DFT results

crystal & space group & functional & result \\
\hline
Au4In3Sb & Cmmm, orthorhombic & HSE06 & density of states within about 0.2 eV of the Fermi energy 0.334 states/eV per atom \\
Cu2CdSiTe4 & Fmm2, orthorhombic & TM & median optical transition energy 3.371 eV \\